{"formula": "Ga2NbTa2(100) surface", "sg": "P4/mbm, No. 127", "case": "6.8 Å film", "xc": "r²SCAN", "average nearest-neighbor distance ⟨d_NN⟩ [Å]": 2.609, "vertical distance between the film's topmost and bottommost nuclei [Å]": 5.593, "shortest interatomic distance d_min [Å]": 2.571}
{"formula": "ordered Mg0.5Zn0.5Te0.125S0.125Se0.75", "sg": "Cm, No. 8", "xc": "SevenNet-0 (machine-learned potential)", "E_f [eV atom⁻¹]": -0.95}
{"formula": "GaAl3N4", "sg": "P-4m2", "case": "Zn substituting for Al (site 2 of 2), 1 in 24", "xc": "GGA-PBEsol", "energy of substitution [eV]": 4.46}
{"formula": "Au3Mg2Ca3", "sg": "P63/mcm, No. 193", "case": "V(Au)^{×} defect, 32-atom cell", "xc": "HSE06", "average DOS within approximately ±0.4 eV of the Fermi level [states/eV per atom]": 0.469}